hydroxylated m-HfO2(-111) slab with 2.3 singly coordinated and 2.3 bridge-bonded OH groups per nm² of surface, Cl atom (bonded to Hf of the surface; accepting an H bond from O) of reacted ZrCl4 (split into Cl3Zr (on Hf and O) and Cl (on Hf)), adsorbed at an areal density of 0.76/nm² by r2SCAN+rVV10 (remark: other products may be lower) -> bond length between adsorbate Cl and surface Hf 2.45 angstrom, d(H···A) of the H-bond accepted from O 2.59 angstrom, perpendicular height above the outermost heavy atom of the adsorbate-free substrate 0.8 angstrom